DFT results

Calculations on anatase TiO$_{2}$ (I41/amd) with Sn at 3.12% of the Ti positions and a dopant density of 9.1 × 10²⁰ /cm³ (periodic array of neutral dopants, at the undoped r2SCAN lattice) with DFT-r2SCAN (remark: not checked against measurements) yield a mean Δa/a$_{0}$ (free cell) of 0.227 %, a lattice strain parallel to c on releasing the cell constraint of 0.446 %, a relative change in lattice parameter perpendicular to c at zero stress of 0.117 %, a relative change in lattice parameter per unit dopant concentration of 2.48 Å³ and a theoretical strain-induced band-gap shift (dopant lattice strain only) of 0.005 eV. With DFT-r2SCAN, we obtain for Hf_Ti-doped TiO$_{2}$ anatase (I41/amd) at 6.25% Ti-site occupancy (1.8×10^21 cm^-3) (periodic array of neutral dopants, at the undoped r2SCAN lattice) (remark: not checked against measurements) a mean Δa/a$_{0}$ (free cell) of 0.444 %, a lattice strain parallel to c on releasing the cell constraint of 0.708 %, a relative change in lattice parameter perpendicular to c at zero stress of 0.312 %, a relative change in lattice parameter per unit dopant concentration of 2.43 Å³ and a theoretical strain-induced band-gap shift (dopant lattice strain only) of -0.001 eV. With DFT-r2SCAN, we obtain for AlAs (F-43m) with Te on 3.12% of the As sites (6.8×10²⁰ cm⁻³) (periodic array of neutral dopants, at the undoped r2SCAN lattice) (remark: not checked against measurements) a mean Δa/a$_{0}$ (free cell) of 0.201 %, a relative change in lattice parameter per unit dopant concentration of 2.95 Å³ and a theoretical strain-induced band-gap shift (dopant lattice strain only) of 0.009 eV. Calculations on W_Ti-doped TiO$_{2}$ anatase (I41/amd) at 6.25% Ti-site occupancy (1.8×10^21 cm^-3) (periodic array of neutral dopants, at the undoped r2SCAN lattice) with DFT-r2SCAN (remark: not checked against measurements) yield a mean Δa/a$_{0}$ (free cell) of 0.242 %, a lattice strain parallel to c on releasing the cell constraint of -0.528 %, a relative change in lattice parameter perpendicular to c at zero stress of 0.627 %, a relative change in lattice parameter per unit dopant concentration of 1.32 Å³ and a theoretical strain-induced band-gap shift (dopant lattice strain only) of -0.055 eV.